First-principles data

According to isotropic Eliashberg theory in PBEsol, Ba₅Tl₂In₃Pb (P-6m2) has a superconducting temperature by isotropic Eliashberg theory of 0.4 K.